Calculated properties

hydroxylated monoclinic HfO2(-111) surface with 2.3 terminal and 2.3 bridging OH groups per nm², reaction OH* + BuSH → SBu* + H2O (BuSH = butanethiol), 1.31 nm² cell
functional: r2SCAN+rVV10
remark: not checked against measurements
ΔEr for forming the adsorbed products from the non-interacting reactants: -1.17 eV
reaction energy to the fully separated products, referenced to the separated reactants: -0.05 eV
E_des of the gaseous product: 1.11 eV

amorphous MoO3 with 4.1 OH per nm² (a model of molybdenum's native oxide), reaction RuCp2 → Ru(C5H5)* + C5H5* (RuCp2 = bis(cyclopentadienyl)ruthenium), 1.46 nm² cell
functional: rev-vdW-DF2//r2SCAN+rVV10
remark: not checked against measurements; one patch of a glass that a learned potential made
ΔEr for forming the adsorbed products from the non-interacting reactants: 1.72 eV

bare W(110), reaction Ru(acac)3 → C15H20O6Ru* + H* (by C-H scission; Ru(acac)3 = tris(acetylacetonato)ruthenium), 1.48 nm² cell
functional: r2SCAN+rVV10
remark: not checked against measurements
reaction energy from the separated reactants to the adsorbed products, with the surface annealed: -6.97 eV

SiO2(101) in the α-cristobalite phase functionalized with Si-H groups at 4.9 nm⁻², reaction Si-H* + Hf(MeCp)2Me(OMe) → Si-OMe* + HfH(MeCp)2Me (Hf(MeCp)2Me(OMe) = methoxo(methyl)bis(methylcyclopentadienyl)hafnium), 1.63 nm² cell
functional: ωB97M-V//r2SCAN+rVV10
remark: not checked against measurements
ΔEr for forming the adsorbed products from the non-interacting reactants: -0.45 eV
reaction energy to the fully separated products, referenced to the separated reactants: 0.21 eV
E_des of the gaseous product: 0.65 eV

TiN(100) (clean surface), reaction C4H10O3P* + H2 → BuPO3H2 + H* at a full inhibitor layer of butylphosphonic acid (bound by BuPO3H2 → PC4H10O3* + ½ H2; 5.6 per nm²), 1.78 nm² cell
functional: optB88-vdW//r2SCAN+rVV10
remark: r2SCAN+rVV10 missed its lab check on layers' densities and losses
ΔEr for forming the adsorbed products from the non-interacting reactants: 2.33 eV
reaction energy to the fully separated products, referenced to the separated reactants: 4.04 eV
E_des of the gaseous product: 1.70 eV

clean (0001) surface of ruthenium, reaction C2H5S* → C2H5* + S* at a full inhibitor layer of diethyl sulfide (bound by Et2S → C2H5S* + C2H5*; 2.5 per nm²), 1.57 nm² cell
functional: RPBE//r2SCAN+rVV10
remark: r2SCAN+rVV10 missed its lab check on layers' densities and losses; the products may lie far above their lowest places
energy change of reaction, with the products still adsorbed: 0.27 eV

Si(100)-2×1 fully covered by H–Si–Si–NH2 dimers with the same orientation along the row, reaction N-H* + HfCp(NMe2)3 → N-Hf(NMe2)3* + CpH (HfCp(NMe2)3 = (cyclopentadienyl)tris(dimethylamido)hafnium), 1.18 nm² cell
functional: optB88-vdW//r2SCAN+rVV10
remark: not checked against measurements
ΔEr for forming the adsorbed products from the non-interacting reactants: -0.57 eV
reaction energy to the fully separated products, referenced to the separated reactants: 0.02 eV
overall reaction energy, separated reactants to separated products (annealed surface): -0.13 eV
E_des of the gaseous product: 0.59 eV